Simulation summary

B3LYP-D4/C-PCM with no outer waters predicts that [Cd(C₆H₄O₂)(H₂O)₃]⁰(aq) (distorted square pyramidal, singlet, ligand bound by 2 phenolic O; ligand, in any protonation state: catecholate) has a shortest bond length from Cd to the ligand's phenolic O of 2.197 Å, a longest bond length from Cd to the ligand's phenolic O of 2.202 Å, a shortest bond length from Cd to water of 2.345 Å and a longest bond length from Cd to water of 2.355 Å.